ZnCo2Mn2O8 (space group C2) by PBE+U → largest spin moment on one atom 3.780 μB
Suzuki-type Li6CoCl8 by DFT-PBE → largest spin moment on one atom 2.499 μB